Sn3Ge3Si2 (P3m1) was studied in PBEsol, where its formation energy equals 0.09 eV per atom.

ordered NbMoS0.5Se3.5 (P3m1, No. 156) was studied in rMS-RPBEl (remark: doubtful: it includes the strain energy of another functional's geometry), where its formation energy equals -0.68 eV per atom.

TiHf2Nb3C3 (R3) was studied in MACE-MPA-0 (machine-learned potential), where its formation energy equals -0.61 eV per atom.

Within MACE-MPA-0+D3(BJ) (machine-learned potential), Cl4S3SeY4 (Fmm2, No. 42) is found to have a formation energy of -2.31 eV per atom.

Within LDA, Rb2Pt (Fm-3m) is found to have a formation energy of 0.12 eV per atom.

CuInSn (Ima2) was studied in PBEsol, where its formation energy equals -0.02 eV per atom.

Within r²SCAN+rVV10, Au2Ga2P2SbAs (P2) is found to have a formation energy of -0.06 eV per atom.

Within PET-MAD-S 1.6 (machine-learned potential), Al2Nb (P2/m, No. 10) is found to have a formation energy of -0.28 eV per atom.

Si2Sb2Te3Se3 (P1) was studied in rVV10, where its formation energy equals -0.20 eV per atom.

Within LDA, ordered In0.25Ga0.5Al0.25P0.5As0.5 (Cm, No. 8) (remark: doubtful: it includes the strain energy of another functional's geometry) is found to have a formation energy of -0.35 eV per atom.

PdTi5 (P4/mmm, No. 123) was studied in PBEsol, where its formation energy equals -0.19 eV per atom.

Sr3As2 (P-3m1) was studied in WC (remark: doubtful: it relaxed to a cell whose proportions differ from the given one's by over 8%), where its formation energy equals -1.23 eV per atom. When Sr3As2 (phase not stated) is measured, the formation enthalpy is -147.3 kcal/mol (298 K).

Within rSCAN, Bi3CsMg4 (P4/mmm, No. 123) is found to have a formation energy of -0.47 eV per atom.

AuPt (P4/nmm, No. 129) was studied in PBEsol, where its formation energy equals 0.03 eV per atom.

Within HSE06, Co3Ge4Ir (Pm, No. 6) is found to have a formation energy of -0.09 eV per atom.

Within r²SCAN+rVV10, Ca3Cl2IIn3S3 (Cm, No. 8) is found to have a formation energy of -1.70 eV per atom.